Formula & Case & Theory & Remark & Longitudinal sound speed along c at open circuit [km/s] \\
\hline
Na-substituted wurtzite Zn$_{0.67}$Mg$_{0.33}$O, 8.33% on cation sites, with 4.17% of O sites vacant to compensate & stress-free, one quasi-random Zn28Mg16Na4O46 cell & r2SCAN+rVV10 & not checked against measurements & 6.38 \\
magnesium-doped wurtzite ZnS (4.17% of cation sites) & stress-free, one quasi-random Zn46Mg2S48 cell & r2SCAN+rVV10 & not checked against measurements & 6.11 \\
In-La co-doped wurtzite AlN with 16.7% In and 16.7% La on the cation sites & stress-free, one quasi-random Al32In8La8N48 cell & HSE06 & - & 7.79 \\
wurtzite Al$_{0.67}$Sc$_{0.33}$N co-doped with Hf on 8.33% of cation sites and C on 8.33% of anion sites & stress-free, one quasi-random Al28Sc16Hf4C4N44 cell & LDA & - & 7.47 \\